{"formula": "V10Mn", "sg": "C2/m", "xc": "HSE06", "remark": "doubtful: it includes the strain energy of another functional's geometry", "energy of formation [eV per atom]": 0.1}
{"formula": "zincblende InAs", "sg": "F-43m", "case": "neutral missing In atom, 32-site supercell, μ_In at the In-rich limit", "xc": "PBEsol", "remark": "doubtful", "defect formation energy [eV]": 3.3}
{"formula": "KLiZnTe2", "sg": "C2/m", "case": "(100) surface, 18.0 Å film", "xc": "PBEsol", "surface energy [J/m²]": 0.3}
{"formula": "tetragonal Bi₂CuO₄ (100) surface", "sg": "I4/mmm", "case": "7.8-Å-thick slab", "xc": "SevenNet-0 (machine-learned potential)", "surface energy [J/m²]": 0.5}
{"formula": "orthorhombic BaTiO₃", "case": "substitutional Lu impurity at the Ba site, 25% Lu doping", "xc": "HSE12", "remark": "doubtful", "net spin moment of the cell [μB]": 0.250, "largest spin moment on one atom [μB]": 0.075}
{"formula": "CoS", "sg": "P-3m1", "case": "Bi substituting for Co, 1 in 18", "xc": "PBEsol", "density of states within about 0.4 eV of the Fermi level [states/eV per atom]": 0.873, "spin polarisation near the Fermi level [%]": -0.69, "largest spin moment on one atom [μB]": 0.435}
{"formula": "orthorhombic MnFe₂Ni₃", "sg": "Amm2", "xc": "BEEF-vdW", "remark": "doubtful: it includes the strain energy of another functional's geometry", "energy of formation [eV per atom]": 0.0}
{"formula": "Ba3V2O8", "sg": "R-3m", "case": "Zr substituting for Ba (6-fold site), 8.33% Zr", "xc": "PBEsol", "net spin moment of the cell [μB]": 2}
{"formula": "tetragonal Fe₄Rh₅Zn (101) surface", "sg": "P4/mmm", "case": "11.6-Å-thick slab", "xc": "PET-OMat-S (machine-learned potential)", "surface energy [J/m²]": 2.2}
{"formula": "orthorhombic PdAu₄In₂", "sg": "Cmmm", "case": "substitutional Cd impurity at the In site, on 1 of 8 sublattice sites", "xc": "r2SCAN+SOC", "remark": "doubtful: it includes the strain energy of another functional's geometry", "substitution energy [eV]": 0.1}
{"formula": "tetragonal La₂PdZnAs₂O₂", "sg": "P-4m2", "case": "substitutional S impurity at the As site, on 1 of 8 sublattice sites", "xc": "PBEsol", "substitution energy [eV]": -0.9}
{"formula": "TaTi2Si3", "sg": "P2/m", "case": "(100) surface, 11.2 Å film", "xc": "r²SCAN", "remark": "doubtful", "density of states within about 0.2 eV of the Fermi level [states/eV per atom]": 0.581}
{"formula": "orthorhombic CaY₂Te₃", "sg": "Immm", "xc": "PBEsol", "lowest optical phonon at the zone centre (negative if imaginary) [cm⁻¹]": 46.04}
{"formula": "tetragonal Ag₂Zn₂Sn", "sg": "P4/mbm", "xc": "r²SCAN", "lattice constant a [Å]": 7.810, "lattice constant c [Å]": 2.977}
{"formula": "SrCa5S6", "sg": "C2/m", "case": "(010) surface, 18.1 Å film", "xc": "r²SCAN", "electron affinity [eV]": 2.3}
{"formula": "MoCr3Rh4", "sg": "I4/mmm", "case": "(100) surface, 5.6 Å film", "xc": "LDA", "remark": "not the ground state; doubtful", "work function [eV]": 4.7}